Calculated properties

At the r2SCAN+U+rVV10 level, CoO2 in P-31m shows a magnetization M of 0.00 μ_B/atom.

According to r2SCAN+rVV10, HfNi8InGa6 in Pm-3m, cubic has a magnetization M of 0.00 μ_B/atom.

At the r²SCAN level, NaTa12Nb4W5Te2 in P4/mmm, tetragonal shows a magnetization M of 0.00 μ_B/atom.

According to SCAN, SrLaSiO3N in Pnma, orthorhombic has a magnetization M of 0.00 μ_B/atom.